Simulation summary

Formula	Symmetry	System	Theory	Remark	Substitution energy [eV]
ε-AuSn2	-	indium atom occupying a tin lattice site (site 1 of 2), site fraction 1/16	DFT (PBE)	-	0.0
CaF2-type CoSi2	-	nickel atom occupying a cobalt lattice site, site fraction 1/8	LAK	doubtful: it includes the strain energy of another functional's geometry	-0.4
InAlS3	R-3	Sn substituting for Al, 1 in 6	DFT (PBEsol)	-	2.5
cubic O3Y2	-	scandium atom occupying an yttrium lattice site (site 2 of 2), site fraction 1/16	DFT (PBE)	-	0.3
wurtzite Si0.5Ge0.5	-	arsenic atom occupying a germanium lattice site, site fraction 1/18	PET-OMat-S (machine-learned potential)	-	0.2
orthorhombic Ge2Ni3PtSi2	Amm2, orthorhombic	cobalt atom occupying a nickel lattice site (10-fold site), site fraction 1/12	DFT (PBE)	-	-0.1
hexagonal LiMg7	P-6m2, hexagonal	cadmium atom occupying a magnesium lattice site (site 3 of 3), +0.5% biaxial strain in the (0001) plane, 1/21 doping	r2SCAN meta-GGA	-	-0.2
trigonal GaIn3SSe3	P3m1, trigonal	arsenic atom occupying a sulfur lattice site, site fraction 1/4	DFT-LDA	doubtful: it includes the strain energy of another functional's geometry	1.7
orthorhombic SiSn2	Imma, orthorhombic	aluminum atom occupying a tin lattice site (next to 4 Sn), site fraction 1/20	DFT (PBE)	doubtful: it relaxed to a cell whose proportions differ from the given one's by over 8%	0.1
trigonal Al2C2TiV3	P3m1, trigonal	germanium atom occupying an aluminum lattice site (next to 6 Al and 6 V), site fraction 1/8	DFT-LDA	doubtful: it includes the strain energy of another functional's geometry	-0.1
tetragonal AlRu2Ta	P4/mmm, tetragonal	tin atom occupying an aluminum lattice site, site fraction 1/8	PET-OMat-S (machine-learned potential)	-	1.7
cubic GeLi2Zn	F-43m, cubic	copper atom occupying a zinc lattice site, site fraction 1/8	rev-vdW-DF2	doubtful: it includes the strain energy of another functional's geometry	-0.4
trigonal ordered SnS0.5Se1.5	P3m1, trigonal	bismuth atom occupying a sulfur lattice site, site fraction 1/4	SevenNet-l3i5+D3(BJ) (machine-learned potential)	-	1.2
monoclinic ordered GaP0.2As0.8	Cm, monoclinic	mercury atom occupying a gallium lattice site (site 3 of 5), site fraction 1/15	DFT-LDA	doubtful: it includes the strain energy of another functional's geometry	1.4
Be4NiSi	F-43m	Ge substituting for Be, 1 in 16	DFT (PBEsol)	doubtful	2.4
orthorhombic SiTi	Cmmm, orthorhombic	zirconium atom occupying a titanium lattice site, site fraction 1/16	DFT (PBEsol)	-	0.2
trigonal ordered MoS1.5Se0.5	P-3m1, trigonal	chlorine atom occupying a sulfur lattice site (site 1 of 3), site fraction 1/18	PET-OMat-S+D3(BJ) (machine-learned potential)	-	0.5
monoclinic ordered Ge0.125Si0.875	Pm, monoclinic	gallium atom occupying a silicon lattice site (site 7 of 7), site fraction 1/28	PET-OMat-S (machine-learned potential)	-	0.4
trigonal C3Hf2Ti	P-3m1, trigonal	boron atom occupying a carbon lattice site (next to 3 Hf and 3 Ti), site fraction 1/12	PET-OMat-S (machine-learned potential)	-	1.2
TiWAl6	C2/m	Ge substituting for Al (next to 8 Al, 1 Ti and 3 W), 1 in 18	BLYP	doubtful: it includes the strain energy of another functional's geometry	1.2
In5P3As2	Cm	Pb substituting for In (site 3 of 3), 1 in 15	MS2	doubtful: it includes the strain energy of another functional's geometry	1.5
trigonal Si2Sn	P-3m1, trigonal	phosphorus atom occupying a silicon lattice site (next to 1 Si and 3 Sn), site fraction 1/16	DFT (PBE)	doubtful	-0.1
tetragonal Al2CdS4	I-4, tetragonal	gallium atom occupying an aluminum lattice site (site 1 of 2), site fraction 1/10	PET-OMat-S (machine-learned potential)	-	1.0
monoclinic HfS4Sn	P2/m, monoclinic	scandium atom occupying a hafnium lattice site, biaxially strained by +1.5% in (100) (hexagonal {0001}), doped at 1 in 4	optB88-vdW	-	0.4
GaTe	P-3m1	Cd substituting for Ga, 1 in 18	SevenNet-l3i5 (machine-learned potential)	-	-0.3
monoclinic LaLuO8Ta2	C2, monoclinic	niobium atom occupying a tantalum lattice site (site 1 of 2), site fraction 1/4	DFT (PBE)	doubtful	0.4
trigonal BiSbTe2	P3m1, trigonal	lead atom occupying an antimony lattice site (site 3 of 3), site fraction 1/9	MACE-MPA-0+D3(BJ) (machine-learned potential)	-	0.2
hexagonal Hf5Sc	P-62m, hexagonal	tantalum atom occupying a scandium lattice site, site fraction 1/6	PET-MAD-S 1.6 (machine-learned potential)	-	0.6
orthorhombic ordered Hf0.5Ti1.5N	Amm2, orthorhombic	carbon atom occupying a nitrogen lattice site (next to 1 Hf and 5 Ti), site fraction 1/8	DFT (PBEsol)	-	2.2
trigonal AlAsIn5P5	P3m1, trigonal	gallium atom occupying an aluminum lattice site, site fraction 1/4	PET-OMat-S+D3(BJ) (machine-learned potential)	-	0.4
CuAl3	C2/m	B substituting for Al (next to 9 Al and 3 Cu), 1 in 27	PET-OMAD-S (machine-learned potential)	-	1.8
rhombohedral CaIr3O8Sr	R3m, rhombohedral	nitrogen atom occupying an oxygen lattice site (site 3 of 4), site fraction 1/16	SevenNet-l3i5 (machine-learned potential)	-	3.0